Computed values

[DFT-LDA] TlCdFBr2 [P21/m], sheet, 1 layer: ionization potential = 6.54 eV
[r2SCAN+D3(BJ)-ATM] trigonal AgYSe2 [P-3m1, no. 164], (11-20) facet, 12.1 Å film: ionization potential = 5.42 eV